Simulation summary

Formula; System; Method; Remark; Result
Hf-substituted CoAl(110) (one Al replaced in the terminating Al/Co plane); -; RPBE on rescaled rev-vdW-DF2 geometries; the same calculation in rev-vdW-DF2 missed its lab check on pure metals; "E_sub (Hf replacing Al, solid Hf and Al as references) -0.07 eV; solute segregation energy (zero at the corresponding site 4.1 Å deep, negative where this site is more stable) -0.63 eV"
Ge in place of one Si atom in the top plane of the Si-terminated ZrSi2(021) surface; axes c < a < b; RPBE on rescaled rev-vdW-DF2 geometries; the same calculation in rev-vdW-DF2 missed its lab check on pure metals; "E_sub (Ge replacing Si, solid Ge and Si as references) -0.27 eV; solute segregation energy (zero at the corresponding site 5.6 Å deep, negative where this site is more stable) -0.49 eV"
Ta substituting for one Ir atom 2.2 Å beneath the stepped Ir(211) surface; -; r2SCAN+rVV10 on rescaled rev-vdW-DF2 geometries; the same calculation in rev-vdW-DF2 missed its lab check on pure metals; "E_sub (Ta replacing Ir, solid Ta and Ir as references) -2.65 eV; solute segregation energy (zero at the corresponding site 4.6 Å deep, negative where this site is more stable) -0.52 eV"
single S_Si defect 4.4 Å beneath the Si-terminated t-WSi2(112) surface; -; RPBE on rescaled rev-vdW-DF2 geometries; the same calculation in rev-vdW-DF2 missed its lab check on pure metals; reaction energy for substituting S for Si, consuming H2S(g) and releasing H2(g) and Si(s) 1.60 eV
Ge in place of one Si atom 4.2 Å below the Si-terminated TaSi2(10-12) surface; -; RPBE on rescaled rev-vdW-DF2 geometries; the same calculation in rev-vdW-DF2 missed its lab check on pure metals; E_sub (Ge replacing Si, solid Ge and Si as references) 0.54 eV
Mo in place of one Pd atom 1.9 Å below the Pd(100) surface; -; r2SCAN+rVV10 on rescaled rev-vdW-DF2 geometries; the same calculation in rev-vdW-DF2 missed its lab check on pure metals; "E_sub (Mo replacing Pd, solid Mo and Pd as references) -1.40 eV; solute segregation energy (zero at the corresponding site 3.9 Å deep, negative where this site is more stable) -0.11 eV"
Ti_Cu defect 1.2 Å below the Cu(110) surface; -; rev-vdW-DF2; this method missed its lab check on pure metals; "E_sub (Ti replacing Cu, solid Ti and Cu as references) 0.13 eV; solute segregation energy (zero at the corresponding site 3.7 Å deep, negative where this site is more stable) -0.08 eV"
Ti_Mo defect 3.0 Å below the Mo(100) surface; -; r2SCAN+rVV10 on rescaled rev-vdW-DF2 geometries; the same calculation in rev-vdW-DF2 missed its lab check on pure metals; "E_sub (Ti replacing Mo, solid Ti and Mo as references) -0.90 eV; solute segregation energy (zero at the corresponding site 4.6 Å deep, negative where this site is more stable) -0.35 eV"
single O impurity on a lattice site in the uppermost plane of the stepped (10-15) surface of Ru; O displaced from the lattice site after relaxation; rev-vdW-DF2; this method missed its lab check on pure metals; "reaction energy for substituting O for Ru, consuming H2O(g) and releasing H2(g) and Ru(s) 0.14 eV; solute segregation energy (zero at the corresponding site 3.9 Å deep, negative where this site is more stable) -3.47 eV"
single Al-for-Si substitution 3.8 Å under the mixed Co–Si termination of CoSi2(110); -; RPBE on rescaled rev-vdW-DF2 geometries; the same calculation in rev-vdW-DF2 missed its lab check on pure metals; E_sub (Al replacing Si, solid Al and Si as references) 0.05 eV
single F-for-Ru substitution 2.1 Å under the mixed Al–Ru termination of RuAl(110); F displaced from the lattice site after relaxation; r2SCAN+rVV10 on rescaled rev-vdW-DF2 geometries; "the same calculation in rev-vdW-DF2 missed its lab check on pure metals; the slab may have a lower magnetic state"; "F_Ru defect formation energy with chemical potentials fixed by gas-phase HF minus ½ H2 for F and the elemental solid for Ru 2.03 eV; solute segregation energy (zero at the corresponding site 4.2 Å deep, negative where this site is more stable) -0.54 eV"
Sb_Ni in NiSi2(111) (Si-terminated, site depth 0.7 Å); Sb displaced from the lattice site after relaxation; rev-vdW-DF2; this method missed its lab check on pure metals; Sb-for-Ni substitutional energy with μ(Sb) = E(SbH3, gas) − (3/2)E(H2, gas) and μ(Ni) = E(FM bulk Ni) per atom -0.24 eV
RhAl(110) slab with one Ge atom substituted at the Al site 2.2 Å below its Al/Rh-terminated surface; -; RPBE on rescaled rev-vdW-DF2 geometries; the same calculation in rev-vdW-DF2 missed its lab check on pure metals; "E_sub (Ge replacing Al, solid Ge and Al as references) 1.32 eV; solute segregation energy (zero at the corresponding site 4.3 Å deep, negative where this site is more stable) -0.25 eV"
Ga in place of one Al atom 5.5 Å below the Al-terminated γ-TiAl(110) surface; indices of the four-atom cell; rev-vdW-DF2; this method missed its lab check on pure metals; substitutional incorporation energy (Ga source: gaseous GaH3 minus 3/2 H2, Al sink: crystalline Al) -1.65 eV
W_Si in δ-Ni2Si(100) (Ni termination, depth 3.5 Å); axis convention b < a < c; r2SCAN+rVV10 on rescaled rev-vdW-DF2 geometries; "the same calculation in rev-vdW-DF2 missed its lab check on pure metals; the clean slab may be magnetic; metastable, as a structure with a displaced host atom lies lower"; E_sub (W replacing Si, solid W and Si as references) 2.96 eV
single substitutional Zr impurity in the surface plane of Rh(111); -; RPBE on rescaled rev-vdW-DF2 geometries; the same calculation in rev-vdW-DF2 missed its lab check on pure metals; "E_sub (Zr replacing Rh, solid Zr and Rh as references) -2.36 eV; solute segregation energy (zero at the corresponding site 4.3 Å deep, negative where this site is more stable) -0.27 eV"
Cu substituting for one Al atom at a depth of 2.3 Å in Al-terminated θ-CuAl2(001); -; BEEF-vdW on rescaled rev-vdW-DF2 geometries; the same calculation in rev-vdW-DF2 missed its lab check on pure metals; "E_sub (Cu replacing Al, solid Cu and Al as references) 0.21 eV; solute segregation energy (zero at the corresponding site 4.7 Å deep, negative where this site is more stable) -0.04 eV"
Ti in place of one Al atom 4.0 Å below the Al-terminated Al3Ti(110) surface; -; BEEF-vdW on rescaled rev-vdW-DF2 geometries; the same calculation in rev-vdW-DF2 missed its lab check on pure metals; E_sub (Ti replacing Al, solid Ti and Al as references) 0.30 eV
Sb-substituted IrAl(110) (one Al replaced in the terminating Al/Ir plane); -; r2SCAN+rVV10 on rescaled rev-vdW-DF2 geometries; the same calculation in rev-vdW-DF2 missed its lab check on pure metals; "substitutional incorporation energy (Sb source: gaseous SbH3 minus 3/2 H2, Al sink: crystalline Al) -1.15 eV; solute segregation energy (zero at the corresponding site 4.4 Å deep, negative where this site is more stable) -3.80 eV"
Cl in place of one Si atom 0.3 Å below the Si-terminated C49-TiSi2(021) surface; axes a < c < b, Cl relaxes off the site; RPBE on rescaled rev-vdW-DF2 geometries; "the same calculation in rev-vdW-DF2 missed its lab check on pure metals; the real surface would probably be partly covered by its own adatoms"; "Cl_Si defect formation energy with chemical potentials fixed by gas-phase HCl minus ½ H2 for Cl and the elemental solid for Si -0.55 eV; solute segregation energy (zero at the corresponding site 5.1 Å deep, negative where this site is more stable) -3.74 eV"
Ir_W substitutional defect in amorphous W4N; mean value over the sites sampled; r2SCAN; "not checked against measurements; a learned potential made the glass"; E_f of the substitutional defect relative to bulk Ir and bulk W -0.43 eV
Sn on Cu's site in amorphous Cu50Ta50; mean over sites; PBEsol on r2SCAN geometries; "not checked against measurements; a learned potential made the glass; only 2 sites gave a value"; E_f of the substitutional defect relative to bulk Sn and bulk Cu 0.24 eV
Hf in place of one W atom 4.4 Å below the W(110) surface; -; BEEF-vdW on rescaled rev-vdW-DF2 geometries; the same calculation in rev-vdW-DF2 missed its lab check on pure metals; E_sub (Hf replacing W, solid Hf and W as references) -0.25 eV
Pd in place of one Sc atom 0.2 Å below the Al/Sc-terminated Al3Sc(111) surface; -; r2SCAN+rVV10 on rescaled rev-vdW-DF2 geometries; the same calculation in rev-vdW-DF2 missed its lab check on pure metals; "E_sub (Pd replacing Sc, solid Pd and Sc as references) 0.62 eV; solute segregation energy (zero at the corresponding site 4.9 Å deep, negative where this site is more stable) -0.82 eV"